Simulation summary

| crystal | case | functional | remark | quadrupole coupling eQVzz/h of ⁶⁹Ga [MHz] |
|---|---|---|---|---|
| α-gallium(III) nitride | Ni interstitial defect, charge +2, spin 1, about C3v symmetry, nucleus: Ga with 4 N at 1.91 to 2.01 Å and 1 Ni at 2.63 Å, 2.63 Å from the atom with the most spin, mean of 3 alike | DD-PBE0 on HSE06 geometries | the sign means little, as η is near 1 | 23.2 |